Simulation summary

formula	symmetry	case	functional	remark	result	measured
orthorhombic HfO₃TeZr	Pmm2	two-dimensional (2D) nanosheet, number of layers: 2	r2SCAN	-	calculated electronic band gap 1.01 eV	-
Rh2O3	R-3c	(0001) surface, 9.2 Å film	optB88-vdW	-	calculated electronic band gap 0.50 eV	bulk Rh2O3 (Rh2O3-I, corundum, R-3c): optical gap = 1.22 eV (indirect, weak transition near 830 nm, reflectance)
rhombohedral CdS₂Zn(112̄0) surface	R3m	film 5.9 angstroms in thickness	PBEsol	-	⟨dNN⟩ 2.322 Å; film thickness t from the outermost nuclear positions 4.398 Å; shortest interatomic contact 2.249 Å	-
tetragonal Al₄As₃O₁₆P	I4̄	-	MACE-MPA-0 (machine-learned potential)	-	B0 23 GPa	-
trigonal AsGa	P3m1	-	GLLB-SC	-	calculated maximum gap around the Fermi energy 0.958 eV; calculated E_LUMO − E_HOMO 0.958 eV	AsGa (cubic, F-43m): band gap = 1.42 eV (direct)
monoclinic Ge₃Si₁₁	Cm	neutral silicon-site vacancy (VSi) (site 9 of 11), 56-atom supercell, Ge-rich conditions	PBEsol	-	formation energy E_f 3.14 eV	-
tetragonal CaIn(100) surface	I4/mmm	film 10.9 angstroms in thickness	PBEsol	-	⟨dNN⟩ 3.177 Å; film thickness t from the outermost nuclear positions 10.38 Å; shortest interatomic contact 2.950 Å	-
orthorhombic Br₂CrGaS₂	Pmm2	two-dimensional (2D) nanosheet, 1-layer slab	LDA	-	maximum site-projected spin moment 2.667 μB	-
tetragonal Al₂NiTa(100) surface	I4̄m2	film 3.8 angstroms in thickness	vdW-DF2	doubtful: it includes the strain energy of another functional's geometry	γ_surf 1.48 J m⁻²	-
HgZnO2	P3m1	(11-20) surface, 5.1 Å film	r2SCAN+D4	-	ionisation energy 6.29 eV	-
monoclinic AuCoSb₄(110) surface	P2/m	film 12.7 angstroms in thickness	PBEsol	-	average DOS within approximately ±0.2 eV of the Fermi level 0.376 states/eV per atom	-
Au2P3	C2/m	Ag substituting for Au (2-fold site), 1 in 12	PET-MAD-S 1.6+D3(BJ) (machine-learned potential)	-	substitution energy 0.30 eV	-